Calculated properties

MoFe2B4 (space group #71), +2.25% biaxial strain in the (100) plane, other dimensions held
functional: DFT-LDA
net magnetic moment: 0.20 μB per atom

In2Al2S3Se (space group #6), -1.5% biaxial strain in the (010) plane
functional: DFT (PBEsol)
hole mass (harmonic mean over directions): 0.471 m_e
energy relative to the unstrained cell: 3.424 meV/atom
mean in-plane stress, positive in tension: -1.661 GPa

SnPtTe4, 2D sheet
functional: DFT (PBE)
mean distance to the nearest neighbour: 2.755 Å
height between the outermost atoms: 3.308 Å
lattice constant a: 4.074 Å
lattice constant b: 7.056 Å
mean distance from the Te site to its 3 nearest neighbours: 2.833 Å

MnCu7As4 (space group Amm2)
functional: SevenNet-l3i5 (machine-learned potential)
lowest optical phonon at the zone centre (negative if imaginary): 43.74 cm⁻¹